Calculated properties

Hf [R-3m] was studied in r²SCAN, where its shear modulus μ equals 57.7 GPa, its Young's modulus equals 147 GPa, its Poisson ratio (ν) equals 0.28, its calculated density equals 13.2 g/cm³, its bulk modulus (K) equals 110 GPa and its universal elastic anisotropy index equals 0.14. Measurements on Hf (hcp, P63/mmc) find a shear modulus of 56 GPa (polycrystal, 298 K), a Young's modulus of 138 GPa (294 K), a Poisson's ratio of 0.289 and a density of 13.09 g/cm³ (293 K). Measurements on Hf (phase not stated) find a bulk modulus of 109 GPa (measurement temperature between 1 and 300 K).

Within r2SCAN+rVV10, orthorhombic Sr<sub>2</sub>ZnAs<sub>2</sub> [Cmc2<sub>1</sub>, No. 36] is found to have a shear modulus μ of 28.5 GPa, a Young's modulus of 71.4 GPa, a Poisson ratio (ν) of 0.25, a calculated density of 4.84 g/cm³, a bulk modulus (K) of 47.2 GPa and a universal elastic anisotropy index of 0.67.

Within r²SCAN, LiAsSe2 [Cc] is found to have a shear modulus μ of 15.4 GPa, a Young's modulus of 37.6 GPa, a Poisson ratio (ν) of 0.22, a calculated density of 4.37 g/cm³, a bulk modulus (K) of 22.4 GPa and a universal elastic anisotropy index of 0.48.

Hf3NbC2N2 [R-3m] was studied in r²SCAN, where its shear modulus μ equals 191 GPa, its Young's modulus equals 464 GPa, its Poisson ratio (ν) equals 0.22, its calculated density equals 12 g/cm³, its bulk modulus (K) equals 272 GPa and its universal elastic anisotropy index equals 0.12.

TiTa5 [Cmmm] was studied in r²SCAN, where its shear modulus μ equals 56.9 GPa, its Young's modulus equals 154 GPa, its Poisson ratio (ν) equals 0.36, its calculated density equals 14.7 g/cm³, its bulk modulus (K) equals 179 GPa and its universal elastic anisotropy index equals 0.18.

Within r2SCAN+rVV10, monoclinic C<sub>8</sub>H<sub>17</sub>NO<sub>2</sub> [P2<sub>1</sub>, No. 4] is found to have a shear modulus μ of 8.2 GPa, a Young's modulus of 21.1 GPa, a Poisson ratio (ν) of 0.29, a calculated density of 1.27 g/cm³, a bulk modulus (K) of 15.8 GPa and a universal elastic anisotropy index of 1.1.

Within r2SCAN+U, tetragonal CuCrSbO<sub>6</sub> [P4<sub>2</sub>nm, No. 102] is found to have a shear modulus μ of 89.0 GPa, a Young's modulus of 235 GPa, a Poisson ratio (ν) of 0.32, a calculated density of 6.01 g/cm³, a bulk modulus (K) of 213 GPa and a universal elastic anisotropy index of 1.7.

Within r²SCAN, monoclinic In<sub>2</sub>Sn<sub>3</sub>S<sub>7</sub> [P2<sub>1</sub>/m, No. 11] is found to have a shear modulus μ of 23.6 GPa, a Young's modulus of 58.9 GPa, a Poisson ratio (ν) of 0.25, a calculated density of 4.83 g/cm³, a bulk modulus (K) of 37.0 GPa and a universal elastic anisotropy index of 0.65.

Within r²SCAN, trigonal Ba<sub>3</sub>Sc<sub>2</sub>MoO<sub>9</sub> [P-3m1, No. 164] is found to have a shear modulus μ of 88.8 GPa, a Young's modulus of 220 GPa, a Poisson ratio (ν) of 0.24, a calculated density of 5.88 g/cm³, a bulk modulus (K) of 141 GPa and a universal elastic anisotropy index of 0.01.

Within r²SCAN, tetragonal LaAuGa<sub>2</sub>Al<sub>4</sub> [P4/mmm, No. 123] is found to have a shear modulus μ of 53.3 GPa, a Young's modulus of 134 GPa, a Poisson ratio (ν) of 0.25, a calculated density of 6.24 g/cm³, a bulk modulus (K) of 90.8 GPa and a universal elastic anisotropy index of 0.19.

Within r²SCAN, monoclinic Ca<sub>2</sub>YTaO<sub>6</sub> [Pc, No. 7] is found to have a shear modulus μ of 68.5 GPa, a Young's modulus of 175 GPa, a Poisson ratio (ν) of 0.28, a calculated density of 5.68 g/cm³, a bulk modulus (K) of 128 GPa and a universal elastic anisotropy index of 0.18.

Within r²SCAN, PtVS2 [P63/mmc] is found to have a shear modulus μ of 75.9 GPa, a Young's modulus of 194 GPa, a Poisson ratio (ν) of 0.28, a calculated density of 8.30 g/cm³, a bulk modulus (K) of 129 GPa and a universal elastic anisotropy index of 1.5.